Computed values

| crystal | space group | theory | bulk modulus [GPa] |
|---|---|---|---|
| BaMnAs₂O₈ | C2/m, No. 12 | r²SCAN+U | 66 |